First-principles data

At the harmonic transition-state theory on RPBE//rev-vdW-DF2 level, the reaction SiF3I* → SiF2I* + F* on Si-terminated tetragonal WSi2(112) shows a log10 k_b (s⁻¹ per site, unit coverages) at 300 °C of -7.3 and a log10 of the reaction probability per incident gas molecule at 300 °C of -15.7. According to rev-vdW-DF2//r2SCAN+rVV10, W(CO)₆ on a Si(100)-(2×1) slab whose dimer atoms each carry one Cl (associative (non-dissociative) adsorption at 0.85 nm⁻²) (remark: not checked against measurements) has an adsorption energy (negative if bound) of -0.18 eV. At the PBEsol ΔSCF on r2SCAN+rVV10 geometries level, a surface O atom (bonded to 2 Ta; 3.0 Å below the surface's top heavy atom; one of 10 alike) of amorphous Ta₂O₅ surface with OH at an areal density of 4.7 nm⁻² (remark: its lab check passed, but had no case like this; one small patch, and a learned potential made the glass; the surface is metastable, as it has a lower form) shows an O 1s BE (vs. E_vac, one-point calibration to experiment) of 535.36 eV and a ΔBE(O 1s) vs. the substrate peak of 0.02 eV. According to r2SCAN+rVV10, the reaction O-H* + SiMe3(NMe2) → O-SiMe3* + HNMe2 (SiMe3(NMe2) = (dimethylamino)trimethylsilane) on dried amorphous SiO2, with strained, exposed Si and 1.4 free OH per nm² (1.45 nm² cell) (remark: one patch of a glass that a learned potential made; the slab has a lower form) has a net Bader charge of the reacting O atom at the TS of -1.61 e, a net Bader charge of the reacting H atom at the TS of 0.47 e, a net Bader charge of the reacting Si atom at the TS of 2.98 e and a net Bader charge of the reacting N atom at the TS of -1.32 e. At the HSE06 (relaxed in HSE06) level, low-density amorphous InGaZnO₄ (5.53 g/cm³) with one O atom replaced by Cl (O site, defect-free cell: d(O–Zn) = 2.07, 2.17 Å, d(O–In) = 2.09, 2.15 Å) (remark: a learned potential made the glass; not checked against measurements; one site in one model) shows a transition level (+/-) below E_c of -0.36 eV. According to RPBE + dilute-defect thermodynamics with r2SCAN vibrations, a Si vacancy in ZrSi (No. 63) (remark: the same calculation in r2SCAN missed its lab check on diffusion in compounds) has a base-10 logarithm of the equilibrium number of defects per lattice site at 400 °C in the stoichiometric compound of -15.2, a log10 of the equilibrium defect site fraction (per lattice site) at 400 °C, 0.2 at.% Si excess of -23.6 and a log10 of the equilibrium defect site fraction (per lattice site) at 400 °C, 0.2 at.% Zr excess of -2.4. According to B2GP-PLYP-D3(BJ)//ωB97X-D3(BJ), the gas-phase dissociative electron attachment e⁻ + ZrCl2(NMe2)2 → ZrCl(NMe2)2⁻ + Cl (remark: not checked against measurements) has an E_th (thermochemical, 0 K) of 4.87 eV. According to HSE06 on r2SCAN geometries, an O atom (bonded to 3 Zn at 1.93 to 1.97 Å) in In-Ga-Zn oxide (amorphous, 2:1:2 metal atomic ratio) (defect-free quenched configuration #4) (remark: such values missed their lab check; a learned potential made the glass) has a ¹⁷O quadrupolar coupling constant C_Q of 3.93 MHz. According to r2SCAN-D4/SMD//B3LYP-D4, Si–N bond cleavage by HF together with H₃O⁺ in the silicon nitride cluster model Si(NH₂)F₂-NHSiH₃ in aqueous solution (associative route in 1 M pre-associated etchant with 3 extra explicit solvent waters) (remark: this method missed its lab check; the change with temperature is unreliable; probably overstates the barrier, as another protonated group would leave first; ωB97M-V's Si-N barriers are far below those from measured etch rates) has a log10 of the pseudo-first-order Eyring rate constant per bond in s⁻¹ at 80 °C and 1 mol/L preassociated etchant of 6.0. At the PBEsol level, a P interstitial defect in ferroelectric orthorhombic HfO₂ (lowest-energy structure on the migration pathway) (remark: a rival form or path lies close; not checked against measurements) shows a lowest principal value of the elastic dipole tensor for q = -1, E_F = E_VBM (positive = expansive) of 18.0 eV, an intermediate principal value of the elastic dipole tensor (positive = expansive) for charge state -1, Fermi level at the VBM of 32.3 eV and a highest principal component of the elastic dipole tensor, P_max (charge state -1, Fermi level at the valence band maximum, positive for expansion of the host) of 36.8 eV. According to transition-state theory on r2SCAN+rVV10, the reaction [C6H13S]* + Ru(EtCp)2 → EtCp* + [C6H13S]Ru(EtCp) (Ru(EtCp)2 = bis(ethylcyclopentadienyl)ruthenium) at a full inhibitor layer of hexanethiol (bound by HexSH → C6H13S* + ½ H2; 5.7 per nm²), less one molecule per cell, on bare (0001) face of ruthenium (surface cell area 1.57 nm², p = 10 Pa) (remark: not checked against measurements; an inhibitor lifts off the surface, over an unknown barrier; from a constrained structure, not a true saddle; includes a rearrangement of the surface; the final products' energy is unknown; the top may be a constrained point on the way into the layer; with estimated vibrations) has a log10 of the net rate per site in s⁻¹ at 150 °C, ignoring competing reactions of -34.7, a log10 of the net rate per site in s⁻¹ at 250 °C, ignoring competing reactions of -28.4 and a log10 of the net rate per site in s⁻¹ at 350 °C, ignoring competing reactions of -24.1. According to RPBE//rev-vdW-DF2, the surface reaction MoOI₃_ads → MoOI₂_ads + I_ads on single-crystal Mo(321) (remark: this method puts whole depositions too far uphill; a pose with a barely broken bond is lower; a bond is so stretched that an adsorbate may be little more than its pieces) has a reaction energy relative to isolated adsorbed species, without coadsorbate interactions of -1.04 eV. According to ωB97M-V//r2SCAN+rVV10, the reaction Ca* + Hacac(g) → Ca(acac)* + H* (on O) at a top Ca atom (originally bonded to 5 O) on pristine CaO(100) surface (1.37 nm^2 surface supercell) (remark: not checked against measurements) has a ΔE_rxn for the ligand-uptake step of -2.30 eV. At the r2SCAN level, a Zn atom (bonded to 4 O; to 3 O without the defect; 2.93 Å from the defect) at an O vacancy (charge +2; the missing O was bonded to 2 In, 1 Ga and 1 Zn; nearest metals In at 2.2 Å, Ga at 2.3 Å, In at 2.3 Å, Zn at 2.9 Å and Zn at 3.4 Å) in amorphous In-Ga-Zn oxide (In:Ga:Zn = 2:1:3) (remark: such values missed their lab check; a learned potential made the glass; includes a lasting rearrangement of the glass) shows a nuclear quadrupole coupling constant C_Q of ⁶⁷Zn of -28.2 MHz and a quadrupolar asymmetry parameter η_Q of 0.76. According to LDA, wurtzite ZnO (stress-free, single domain) (remark: may be wrong, to judge by measurements) has a d33 of 11.7 pm/V, a d31 of -5.9 pm/V, a d15 of -14.1 pm/V and an effective thin-film piezoelectric constant d33,f, clamped in plane, along c of 5.51 pm/V. According to HSE06+rVV10 on r2SCAN+rVV10 geometries, Ag adatom on a free-standing 1T-PtS₂ monolayer containing a single top-layer S vacancy (adsorbed state reached from the upper face, periodic substrate layer of 47 atoms) has a highest occupied eigenvalue aligned to the electrostatic vacuum potential on the atom's side of -5.49 eV and a lowest unoccupied level relative to vacuum on the atom side of -4.76 eV. At the r2SCAN-D4//ωB97X-D3(BJ) level, e + IrF(CO)₃ → CO + IrF(CO)₂+ + 2e (dissociative ionization, gas phase) (remark: not checked against measurements) shows an E_th (thermochemical, 0 K) of 11.20 eV. According to transition-state theory on ωB97M-V//r2SCAN+rVV10, MoO2Cl2 adsorbed on a full inhibitor layer of acetic acid (bound by AcOH + OH* → C2H3O2* + H2O; 4.1 per nm²), less one molecule per cell, on amorphous TiO2 with 4.1 OH per nm² (1.46 nm² cell) (remark: not checked against measurements; one patch of a glass that a learned potential made; with estimated vibrations) has an activation energy of non-dissociative desorption at 400 °C (Arrhenius) of 0.96 eV, a common logarithm of k_des in s⁻¹ for the molecularly adsorbed species leaving intact at 250 °C of 8.6, a common logarithm of k_des in s⁻¹ for the molecularly adsorbed species leaving intact at 400 °C of 10.7 and a common logarithm of k_des in s⁻¹ for the molecularly adsorbed species leaving intact at 550 °C of 12.0. At the rev-vdW-DF2 level, an ordered monolayer of the carboxylic acid C11H5F17O2 (R-COOH → RCOO* + ½ H2, R = 1H,1H,2H,2H-perfluorodecyl) on bare Cu(100) (2.25 molecules per nm², 1 per cell) (remark: this kind of calculation missed its lab check; such changes were mostly too negative) shows a work function shift relative to the uncoated surface of 0.15 eV. At the HSE06 level, diffusion of the O self-interstitial in bulk rock-salt MgO (Q = -2) (remark: not checked against measurements; no finite-size charge correction) shows a migration energy barrier of 0.33 eV. At the r2SCAN level, MgAg₂Cd (No. 225) (structure optimized with r2SCAN) shows a ⟨v_F⟩ of 14.6 ×10⁵ m/s. At the ωB97M-V/C-PCM//B3LYP-D4 level, the aqueous oxidation of the Ge-Ge bond of Ge(GeH3)2(OH)-GeH3 (a cluster model of germanium) by peracetic acid (3 further explicit waters, etchant at 1 mol/L, one-step oxidation) (remark: this method missed its lab check; B3LYP-D4 and ωB97M-V disagree, so the saddle may be misplaced; probably too high, as this functional overestimates saddles with a long O-O bond; ωB97M-V's barriers for Ge and SiGe are far above those from measured etch rates) shows a Gibbs free energy barrier at 25 °C (largest rise from the reactants or any preceding minimum) of 135.3 kJ mol⁻¹ and a log10 of the Eyring rate constant per bond (s⁻¹) at 25 °C and 1 M etchant of -10.9. At the PBE0-D3(BJ)/SMD//B3LYP-D4 level, the reaction in which H₃PO₄ cleaves the Ti–N bond of Ti(OH)₃-NH₂, a model fragment of an oxidised titanium nitride surface, in an aqueous medium (3 additional explicit water molecules, 1 M etchant, pathway in which the metal first binds the incoming group) (remark: this method missed its lab check; includes the metal's uptake of water; the metal may hold too few waters) shows a product-complex free energy at 25 °C, referenced to the free reactants of -62.3 kJ mol⁻¹. According to ωB97M-V//ωB97X-D3(BJ), the gas-phase oxidative addition IrCp(CO) + CH3OH → IrH(CH3O)Cp(CO) (remark: this method missed its lab check on transition metals' reaction enthalpies; strong spin-orbit coupling is left out) has a ΔH_r(T = 298 K) of -133.7 kJ mol⁻¹, a Gibbs free energy change for the reaction at 100 °C and 1 bar of -64.6 kJ mol⁻¹, a Gibbs free energy change for the reaction at 200 °C and 1 bar of -45.7 kJ mol⁻¹, a Gibbs free energy change for the reaction at 300 °C and 1 bar of -26.9 kJ mol⁻¹ and a Gibbs free energy change for the reaction at 400 °C and 1 bar of -8.2 kJ mol⁻¹. According to r2SCAN with HSE06 band edges, Sr incorporated on the Pb sublattice in antiferroelectric PbZrO₃ (4h Wyckoff site, 8 O neighbours, mean distance 2.73 Å) (remark: may be too deep) has a zero-phonon line (ZPL) for hole capture at q = -2 of 3.46 eV, a relaxation energy E_rel (hole capture, initial charge -2) of 0.70 eV, a mean phonon energy E_ph for capture of a hole by the -2 charge state of 43 meV, a classical hole capture barrier (q = -2) of 2.70 eV and an emission bandwidth at 300 K for hole capture by a center of charge -2 of 0.50 eV. According to PBEsol, the bcc Mo(110) / Al-terminated Cmmm Al2Ti(001) junction (stacking from bottom to top, 14:4 coincidence cell, strain ≤ 2.4%, close-packed rows rotated by 5° from one crystal to the next) (remark: the same calculation in r2SCAN missed its lab check; an idealized interface) has a Mo/Al₂Ti work of adhesion, Mo lower and Al₂Ti upper of 3.87 J/m². At the transition-state theory on r2SCAN+rVV10 level, the reaction Si-O + H2 → Si-H + H-O of one molecule with one Si-O bond in OSG network (SiCOH) of composition Si₂₂C₂₂O₃₃H₆₆ with as many CH3 groups as silicon atoms (one site picked for a low-lying TS, d(Si–O) = 1.64 Å, ∠Si–O–Si = 137°, attacked Si bound to 2 O + 2 C, leaving O to 2 Si) (remark: not checked against measurements; the glass is a bond-switching model; no tunnelling or back reaction) shows a common logarithm of the preexponential factor A in s⁻¹ (T = 25 °C, zero-point contribution included) of 10.9, a log10 of the reaction rate constant k in s⁻¹ at 400 °C, starting from the molecular precursor state beside the bond of -7.7, a log10 of the reaction rate per bond in s⁻¹ at 400 °C, in equilibrium with the gas at 1 bar of -12.3, a common logarithm of the preexponential factor A in s⁻¹ (T = 400 °C, zero-point contribution included) of 10.8, a log10 of the reaction rate constant k in s⁻¹ at 900 °C, starting from the molecular precursor state beside the bond of 0.0 and a log10 of the reaction rate per bond in s⁻¹ at 900 °C, in equilibrium with the gas at 1 bar of -4.2. At the r2SCAN+rVV10 level, Co_3 on F-terminated TiN(111), F filling every site of the next N layer (minimum-energy configuration found, non-reacted with the surface) (remark: this method missed its lab check; rests on an intact structure that is metastable against reacting with the surface; an idealized termination) shows an energy gain per atom on clustering of isolated adatoms (positive if clustering is favourable) of 0.79 eV, a single-atom removal energy, referenced to an isolated adatom on the surface of 1.49 eV and an average binding energy per atom of the supported cluster, free-atom reference (positive = bound) of 1.74 eV. At the r2SCAN+rVV10 on r2SCAN geometries level, ruthenium interstitial in amorphous SiBCN with 8% hydrogen (ground-state site in each structural model, averaged over models) (remark: not checked against measurements; the glass is a bond-switching model; the guest binds to a flaw of the glass in some cells) shows an acceptor level (0/-) above E_v of 1.96 eV. At the HSE06 on r2SCAN geometries level, an Bi-atom interstitial in amorphous SiCN:H film material with hydrogen concentration of 39 at.% (charge q = +2, E_F − E_VBM = E_g/2, mean of the per-cell minimum-energy sites) (remark: not checked against measurements; the glass is a bond-switching model; the glass settled further in some cells) shows an E_sol (ref. free Bi atom) of 2.05 eV. At the r2SCAN+rVV10 level, an Al atom (bonded to H and N, and to 2 Ru of the surface) of intact adsorbed AlH3(NMe3) on pristine RuAl(110) (at a coverage of 1.00/nm²) (remark: partly dissociated, with a bond stretched by over 18%) shows an interatomic distance between bonded Al and H atoms of 1.61 angstrom, an interatomic distance between bonded Al and N atoms of 2.09 angstrom, a length of the Al-Ru bond to the substrate of 2.52 angstrom and a height h above the top non-H atom of the adsorbate-free slab of 2.1 angstrom. According to ωB97M-V/SMD//B3LYP-D4, the aqueous cleavage of the Ge-O bond of Ge(OGeH3)(OH)2-OGeH3 (a cluster model of GeO2) by HF (3 further explicit waters, etchant at 1 mol/L, associative path) (remark: this method missed its lab check) has an electronic energy change from the isolated reactants to the product complex of -46.3 kJ mol⁻¹.